Calculated properties

cubic CaF2(111) with a tetragonal CuAlSe2(101) overlayer, lattice match 2; r2SCAN+rVV10; work per unit area to separate the interface into two free surfaces 0.572 J/m^2; shortest nearest-neighbor distance across the interface 1.70 angstrom; interface dipole (ID) 1.69 eV
orthorhombic Cu3AsS4(010) with a trigonal Ge2Sb2Te5(0001) overlayer; r2SCAN+rVV10; work per unit area to separate the interface into two free surfaces 0.321 J/m^2; shortest nearest-neighbor distance across the interface 3.40 angstrom; interface dipole (ID) -0.276 eV
β-K2SO4-type Ba2SiO4; derived from HSE06 and from an estimate of the branch point (r2SCAN); E_BP − E_CBM (shifted) -3.088 eV
Ge0.90625Si0.09375/ZnS0.5Se0.125Te0.375 heterojunction (substrate: GaAs(110)); HSE06+SOC; valence band step from ZnS0.5Se0.125Te0.375 to Ge0.90625Si0.09375 1.14 eV; calculated band gap of Ge0.90625Si0.09375 0.745 eV; calculated band gap of ZnS0.5Se0.125Te0.375 2.16 eV
V(110) on Nb2C(0001) (anti-CdI2 structure); r2SCAN+rVV10; reversible work per unit area to separate the interface into two free surfaces 5.13 J/m^2; work of adhesion W_ad (at most 2γ_metal) 5.13 J/m^2; contact angle 40.9 deg; interfacial separation 2.39 angstrom
cubic BAs(111)A/hexagonal WSe2(0001) heterointerface, lattice match 2; r2SCAN+rVV10 with HSE06 band edges; valence band step from WSe2 to BAs 0.555 eV; conduction band step from WSe2 to BAs 0.894 eV
cubic LaZn(110)/monoclinic Lu2Si2O7(110) stack; r2SCAN+rVV10 with HSE06 band edges (remark: this method failed a lab check: a barrier's change between two metals on one substrate); barrier height Φ_Bn 1.55 eV; barrier height Φ_Bp 5.18 eV
cubic Ge(110) with a trigonal BaZnO2(01-12) overlayer; r2SCAN+rVV10; work per unit area to separate the interface into two free surfaces 1.50 J/m^2; shortest nearest-neighbor distance across the interface 1.83 angstrom; interface dipole (ID) -1.85 eV
fergusonite YNbO4 (C2/c); an optimally tuned hybrid (PBE-based, with a spin-orbit correction); calculated direct–fundamental bandgap difference (optimally tuned hybrid functional) 0.13 eV
TiSi2 on SiGe(110); r2SCAN with HSE06 band edges; barrier height Φ_Bn 0.691 eV; barrier height Φ_Bp 0.343 eV
In0.0625Al0.125Ga0.8125N/Ga0.625Al0.375N heterojunction (substrate: GaN(10−10)); HSE06+SOC; conduction band step from In0.0625Al0.125Ga0.8125N to Ga0.625Al0.375N 0.396 eV; calculated band gap of In0.0625Al0.125Ga0.8125N 3.19 eV; calculated band gap of Ga0.625Al0.375N 3.82 eV
cubic AlP(110) with a tetragonal Ba2ZrS4(001) overlayer, lattice match 2; r2SCAN+rVV10; work per unit area to separate the interface into two free surfaces 0.614 J/m^2; shortest nearest-neighbor distance across the interface 2.14 angstrom; interface dipole (ID) -1.63 eV